DFT results

DFT-PBEsol predicts that the (100) face of TaIr2Cu (#139) (4.0 Å thick) has a density of states within about 0.2 eV of the Fermi level of 0.892 states/eV per atom. DFT-HSE06 gives the (010) face of Ag2Te3 (#71) (13.0 Å thick) (remark: doubtful) a density of states within about 0.2 eV of the Fermi level of 0.247 states/eV per atom. DFT-HSE06 gives the (100) surface of ZrCoSi (Pnma) (9.6 Å film) a density of states within about 0.2 eV of the Fermi level of 0.371 states/eV per atom. r²SCAN+rVV10 gives Ni2AuSn2 (#156) a density of states within about 0.2 eV of the Fermi level of 0.373 states/eV per atom.